Simulation summary

We ran MS2 on SrPbF6 [P312] (same cell size and shape as SrSnF6) and found that its computed direct band gap is 4.511 eV. We ran PBEsol on Y3CuSnSe7 [P63] (same cell size and shape as La3CuSnSe7) and found that its computed direct band gap is 1.284 eV. When NaLiCdO2 [C2/m] (ε_biax = +1.5% in the (001) plane) is calculated with evGW0@r2SCAN, the computed direct band gap is 2.722 eV. When SnGeSTe [R3m] (+2.4% biaxial strain parallel to (0001), zero out-of-plane strain) is calculated with GW (G₀W₀@HSE06), the computed direct band gap is 0.345 eV. When Sr2GaBiO6 [C2/m] (on the lattice of Sr2AuBiO6) is calculated with DD-PBE0+SOC, the computed direct band gap is 2.456 eV. We ran GW (G₀W₀@PBEsol) on Sc2O2S [P-3m1] (-4.5% axial strain along [0001] at fixed cross-section) and found that its computed direct band gap is 4.402 eV. When Sc2SeTe2 [R-3m] is calculated with r2SCAN+rVV10, the computed direct band gap is 1.285 eV. We ran DSH on BaSr2O3 [P-3m1] and found that its computed direct band gap is 5.621 eV.